DFT results

When AgIr3Y4 in R-3m, No. 166 is calculated with r2SCAN, the shortest Y–Ir distance is 2.92 Å and the shortest Y–Ag distance is 3.02 Å. We ran r2SCAN+rVV10 on Br6La2Rb in C2/m, No. 12 and found that its shortest La–Br distance is 3.02 Å and its shortest Rb–Br distance is 3.43 Å. We ran r2SCAN on CsO8P2Ru in P-3, No. 147 and found that its shortest P–O distance is 1.48 Å, its shortest Ru–O distance is 1.93 Å and its shortest Cs–O distance is 3.13 Å. When Pd3YZn2 in P63/mmc, No. 194 is calculated with r2SCAN, the shortest Pd–Zn distance is 2.56 Å and the shortest Y–Pd distance is 2.93 Å. When Ca2InSn in P4/mmm, No. 123 is calculated with r2SCAN, the shortest Ca–In distance is 3.36 Å and the shortest Ca–Sn distance is 3.36 Å. When NpTi2O6 in C2/m is calculated with r2SCAN, the shortest Ti–O distance is 1.86 Å and the shortest Np–O distance is 2.24 Å. We ran r2SCAN on Co2Rh5Pt5 in C2/m and found that its shortest Rh–Pt distance is 2.65 Å, its shortest Co–Rh distance is 2.66 Å, its shortest Pt–Pt distance is 2.67 Å, its shortest Rh–Rh distance is 2.68 Å and its shortest Co–Pt distance is 2.69 Å. When C10H18N4O6 in P-1 is calculated with r2SCAN+rVV10, the shortest H–N distance is 1.01 Å, the shortest H–O distance is 1.03 Å, the shortest C–H distance is 1.09 Å and the shortest C–O distance is 1.23 Å. We ran r2SCAN on ScZnZr2 in P4mm, No. 99 and found that its shortest Sc–Zn distance is 2.88 Å, its shortest Zr–Zn distance is 2.92 Å and its shortest Zr–Zr distance is 3.17 Å. We ran r2SCAN+rVV10 on silicon ditelluride in P21/c, No. 14 and found that its shortest Si–Te distance is 2.52 Å. We ran r2SCAN+rVV10 on As4La5S in I4/mmm, No. 139 and found that its shortest La–As distance is 2.99 Å and its shortest La–S distance is 3.05 Å. We ran r2SCAN on Ag5TeO6 in C2/m and found that its shortest Te–O distance is 1.94 Å and its shortest Ag–O distance is 2.26 Å. When Ca2In2LaMg2 in R-3m, No. 166 is calculated with r2SCAN, the shortest Mg–In distance is 2.92 Å, the shortest Ca–In distance is 3.35 Å and the shortest La–Mg distance is 3.48 Å. We ran r2SCAN on Ga2GePt3 in P21/m, No. 11 and found that its shortest Pt–Ge distance is 2.46 Å and its shortest Pt–Ga distance is 2.50 Å. We ran r2SCAN+rVV10 on At3BrRb4 in Cmmm, No. 65 and found that its shortest Rb–Br distance is 3.53 Å and its shortest Rb–At distance is 3.66 Å. We ran r2SCAN on GeNi2Sr in R-3m, No. 166 and found that its shortest Ni–Ge distance is 2.39 Å and its shortest Sr–Ni distance is 2.95 Å. When Li5O4Sc in P2/m, No. 10 is calculated with r2SCAN, the shortest Li–O distance is 1.85 Å and the shortest Sc–O distance is 2.10 Å. We ran r2SCAN+rVV10 on C16H21AlClN in P-1, No. 2 and found that its shortest N–H distance is 1.03 Å, its shortest H–C distance is 1.08 Å, its shortest C–C distance is 1.39 Å, its shortest Al–C distance is 1.95 Å and its shortest Al–Cl distance is 2.22 Å. We ran r2SCAN on CuF6Sn in C2/c, No. 15 and found that its shortest Cu–F distance is 1.92 Å and its shortest Sn–F distance is 1.94 Å. We ran r2SCAN+rVV10 on Cl2CsILi2 in P21/m, No. 11 and found that its shortest Li–Cl distance is 2.27 Å, its shortest Li–I distance is 2.80 Å and its shortest Cs–Cl distance is 3.46 Å. When V2MoGe in P42/mmc is calculated with r2SCAN, the shortest V–V distance is 2.38 Å, the shortest Mo–Mo distance is 2.45 Å and the shortest V–Ge distance is 2.66 Å. We ran r2SCAN on Mg6ZnGa5 in Cmmm and found that its shortest Mg–Ga distance is 2.89 Å, its shortest Mg–Zn distance is 2.90 Å and its shortest Ga–Ga distance is 2.93 Å. We ran r2SCAN+rVV10 on C13H18N2O4S in P-1, No. 2 and found that its shortest C–H distance is 1.08 Å, its shortest C–O distance is 1.21 Å, its shortest C–N distance is 1.32 Å, its shortest C–C distance is 1.38 Å and its shortest O–S distance is 1.45 Å. We ran r2SCAN+rVV10 on C8H20N14Ni in P-1, No. 2 and found that its shortest N–H distance is 1.02 Å, its shortest C–H distance is 1.09 Å, its shortest N–N distance is 1.27 Å, its shortest C–N distance is 1.34 Å and its shortest Ni–N distance is 2.10 Å. We ran r2SCAN on La10N3Si8 in P-62m, No. 189 and found that its shortest Si–Si distance is 2.36 Å, its shortest La–N distance is 2.40 Å and its shortest La–Si distance is 3.11 Å. We ran r2SCAN on As2CaCuMn in I-4m2, No. 119 and found that its shortest Cu–As distance is 2.48 Å, its shortest Mn–As distance is 2.48 Å and its shortest Ca–As distance is 3.21 Å. We ran r2SCAN on Ir2NiZn4 in I4/mmm, No. 139 and found that its shortest Ir–Zn distance is 2.54 Å and its shortest Ni–Zn distance is 2.54 Å. When Ni3(P2O7)2 in P21/c is calculated with r2SCAN+U, the shortest P–O distance is 1.48 Å and the shortest Ni–O distance is 1.88 Å. When Au8Pd2Zn in C2/m, No. 12 is calculated with r2SCAN, the shortest Au–Zn distance is 2.81 Å, the shortest Pd–Au distance is 2.83 Å and the shortest Au–Au distance is 2.84 Å. When TiV2Fe3 in P4/mmm is calculated with r2SCAN, the shortest V–Fe distance is 2.52 Å and the shortest Ti–Fe distance is 2.62 Å. We ran r2SCAN+U+rVV10 on CsCrVCl6 in P312 and found that its shortest Cr–Cl distance is 2.37 Å, its shortest V–Cl distance is 2.48 Å and its shortest Cs–Cl distance is 3.41 Å. When Ge6Ru7U4 in Im-3m, No. 229 is calculated with r2SCAN, the shortest Ru–Ge distance is 2.60 Å and the shortest U–Ru distance is 2.95 Å.